Simulation summary

Au₂Ni (space group I4/mmm, tetragonal) by DFT-PBEsol -> formation energy 0.05 eV per atom
NbTi2Ru3 (space group P4/mmm), on the lattice of ZrTi2Ru3 by DFT-PBEsol -> density of states within about 0.2 eV of the Fermi level 0.643 states/eV per atom
ZnAg₂ (space group Fmmm, orthorhombic) by DFT-r2SCAN (remark: without LO-TO splitting) -> highest zone-center phonon 168 cm⁻¹
HfAlC2 (space group P4/mmm), +2.4% uniaxial strain along [001] by SCAN -> volume 11.4 Å³ per atom
LiLaRhSb (space group F-43m) by DFT-r2SCAN -> electron effective mass 0.44 electron masses
RhScTe (space group F4̄3m, cubic), +1.5% biaxial strain in the (001) plane by rev-vdW-DF2 (remark: without LO-TO splitting) -> highest zone-center phonon 218 cm⁻¹
SnAl₂CaO₆ (space group R3, rhombohedral) by DFT-r2SCAN -> lowest optical phonon at the zone centre (negative if imaginary) 184.0 cm⁻¹, mean electronic relative permittivity 3.632, long-wavelength refractive index (mean over directions) 1.906, birefringence (extraordinary less ordinary index) -0.066
Rb2LuScS4 (space group P-3m1) by SCAN+rVV10 -> calculated smallest direct gap 2.865 eV
hcp Sr (space group P63/mmc) by DFT (LDA) -> density of states within about 0.2 eV of the Fermi level 1.355 states/eV per atom, mean Fermi velocity 2.153 10⁵ m/s, shear modulus (Hill average) 6.15 GPa, Young's modulus (Hill average) 15.98 GPa, energy relative to the fcc structure 2.39 meV/atom, Poisson's ratio (Hill average) 0.299; vs experiment: Sr (fcc, Fm-3m): shear modulus 6.1 GPa, Young's modulus 15.7 GPa (300 K, annealed), Poisson's ratio 0.28 (polycrystal, derived from measured elastic moduli)
In2Ga2PSb3 (space group Cm), at 6 GPa by DFT-PBEsol -> volume 26.5 Å³ per atom
4H-silver (space group P6₃/mmc, hexagonal), +1.2% uniaxial strain along [11-20] by DFT-r2SCAN -> lowest optical phonon at the zone centre (negative if imaginary) 48.98 cm⁻¹
HfIn₂CdO₆ (space group R3, rhombohedral) by DD-r2SCANH -> calculated band gap 4.34 eV